r²SCAN run on MgGeSe₃ [Pnma, #62] finished: formation energy = -0.50 eV per atom
r²SCAN run on Mg₃Pt₃Zn₂ [Immm, #71], +1.5% biaxial strain in (001), no Poisson relaxation finished: mean nearest-neighbour distance = 2.703 angstrom, shortest Mg–X distance (X in the first shell) = 2.747 angstrom, first-shell Mg bond distance (max.) = 2.932 angstrom
r²SCAN+rVV10 run on C₅H₈F₄N₂O [C2/c, #15], +1.5% biaxial strain in (001), no Poisson relaxation (remark: doubtful) finished: directionally averaged hole effective mass (harmonic mean) = 8.457 m_e
mBEEF run on Fe7Mo6 [R-3m] finished: electronic density of states near the Fermi level (within about 0.4 eV) = 0.915 states/eV per atom, spin polarization ratio near the Fermi energy = -8.81 %, max. atomic spin moment m_s = 2.209 μB
MS0 run on Pb2GaNbO6 [Fm-3m] finished: conduction-band effective mass = 0.27 m_e
PET-OMAD-S (machine-learned potential) run on ordered NaGaAs₀.₇₅P₀.₂₅ [P1, #1] finished: atomic volume = 22.5 Å^3/atom
r²SCAN run on UFeS₃ [Cmcm, #63] (remark: doubtful: it relaxed to a cell whose proportions differ from the given one's by over 8%) finished: atomic volume = 19.2 Å^3/atom
WC run on Na2LaSbSe4 [P2/m] finished: calculated minimum direct band gap = 1.418 eV
r²SCAN run on Pt₂Al₃ [P3̄m1, #164], +2% strain applied along the [112̄0] axis finished: a-axis lattice constant = 4.211 angstrom, c-axis lattice parameter = 5.165 angstrom, density ρ = 9.736 g/cm^3, mean nearest-neighbour distance = 2.504 angstrom, shortest Pt–X distance (X in the first shell) = 2.490 angstrom, first-shell Pt bond distance (max.) = 3.000 angstrom [expt.: unstrained Pt2Al3 (hexagonal, P-3m1): a = 4.209 Å; unstrained Pt2Al3 (phase not stated): density = 9.862 g/cm³ (phase stable below 1794 K, X-ray)]
r²SCAN run on YCuF₆ [R3̄m, #166] (remark: doubtful) finished: directionally averaged hole effective mass (harmonic mean) = 1.459 m_e
HSE run on GaAl₅As₄Sb₂ [P3m1, #156] finished: a-axis lattice constant = 4.118 angstrom, c-axis lattice parameter = 20.38 angstrom, density ρ = 4.149 g/cm^3, mean nearest-neighbour distance = 2.504 angstrom, shortest Sb–X distance (X in the first shell) = 2.589 angstrom, first-shell Sb bond distance (max.) = 2.666 angstrom
r²SCAN run on Sr2CaRuO6 [I4/m], -0.8% biaxial strain in the (001) plane finished: total magnetic moment per atom = 0.20 μB/atom